- Sc6Ir3RhCu2 (space group Cm): r²SCAN crystallographic density Dx 8.871 g/cm^3, average distance from each atom to its closest neighbor 2.783 Å, length of lattice vector a 9.197 Å, lattice parameter b 6.346 Å, lattice constant c 7.280 Å, angle β between the conventional lattice vectors a and c 108.5 degrees
- Nb2Ga3Al3 (space group P-4m2), neutral point defect V_Ga (site 3 of 3), 32-atom simulation cell: rSCAN calculated HOMO-LUMO gap 0.000 eV
- PuRu (space group Pm-3m): mBEEF (remark: doubtful) net magnetic moment μ 2.20 μ_B/atom
- SrMnSi (space group P4/nmm): r²SCAN length of lattice vector a 3.972 Å, lattice constant c 9.384 Å, crystallographic density Dx 3.828 g/cm^3, average distance from each atom to its closest neighbor 2.665 Å, average distance from Mn to its 4 nearest neighbors 2.397 Å
- Sn2GeSi3N8 (space group Cm), point defect O_N (site 1 of 6), sublattice concentration 1/16: r²SCAN+rVV10 calculated maximum bandgap in the neighbourhood of the Fermi energy 1.775 eV, calculated HOMO-LUMO gap 0.000 eV
- Nb6PdGa (space group Pm-3): r²SCAN+rVV10 electronic density of states near the Fermi level (within about 0.4 eV) 1.172 states/eV per atom
- Sr2MgZn (space group P4/mmm), (110) surface, 11.0 Å film: r²SCAN+SOC (remark: doubtful) electronic density of states near the Fermi level (within about 0.2 eV) 0.938 states/eV per atom
- InAl3As3Sb(11-20) surface (space group P3m1), 4.2 Å thick film: r²SCAN conduction band minimum below the vacuum level 3.61 eV
- NiAl8 (space group I4/mmm), neutral point defect V_Al (next to 11 Al and 1 Ni), 27-atom simulation cell: HSE electronic density of states near the Fermi level (within about 0.4 eV) 0.381 states/eV per atom
- HfTaAg(110) surface (space group P4/nmm), 14.4 Å thick film: HSE electronic density of states near the Fermi level (within about 0.2 eV) 0.673 states/eV per atom
- KLaNb2O6(100) surface (space group I-42m), 8.5 Å thick film: MACE-MPA-0 (machine-learned potential) E_surf 0.72 J m⁻²
- ScBi3S6 (space group P2_1/m): r²SCAN hole effective mass mh* harmonically averaged over directions 1.052 m_0